the reaction CHICO* + O* → CICO* + OH* on Ru(0001); harmonic transition-state theory on rev-vdW-DF2 (remark: this method missed its lab check on barriers; further bonds break past the saddle); log10 of the forward reaction rate per site in s⁻¹ at unit coverages and 200 °C: -30.0; log10 of the forward reaction rate per site in s⁻¹ at unit coverages and 300 °C: -22.0; log10 of the forward reaction rate per site in s⁻¹ at unit coverages and 400 °C: -16.4
the reaction Mo(CH3C(O)CHC(CH2)O)* → Mo* + CH3C(O)CHC(CH2)O* on Mo(321); harmonic transition-state theory on rev-vdW-DF2 (remark: this method missed its lab check on barriers); lg(k_fwd/s⁻¹) at 200 °C: 3.5; lg(k_fwd/s⁻¹) at 300 °C: 5.1; lg(k_fwd/s⁻¹) at 400 °C: 6.2; 300 °C reverse rate constant per site at unit coverages, log10(k/s⁻¹): 5.5
decomposition of surface-bound CCCC to 2 surface-bound C2 fragments on the Ir(111) facet; harmonic transition-state theory on RPBE//rev-vdW-DF2; lg(k_fwd/s⁻¹) at 200 °C: -0.4; lg(k_fwd/s⁻¹) at 300 °C: 2.0; lg(k_fwd/s⁻¹) at 400 °C: 3.7; 300 °C reverse rate constant per site at unit coverages, log10(k/s⁻¹): 2.2
Rh–ligand bond breaking in Rh(CH3C(CH2)CH3)F5* to produce RhF5* + CH3C(CH2)CH3* on the Al/Rh-terminated RhAl(110) slab; harmonic transition-state theory on r²SCAN+rVV10//rev-vdW-DF2 (remark: the same calculation in rev-vdW-DF2 missed its lab check on barriers; only an estimate, as no saddle converged); lg(k_fwd/s⁻¹) at 200 °C: 10.4; lg(k_fwd/s⁻¹) at 300 °C: 10.9; lg(k_fwd/s⁻¹) at 400 °C: 11.3; 300 °C reverse rate constant per site at unit coverages, log10(k/s⁻¹): 0.6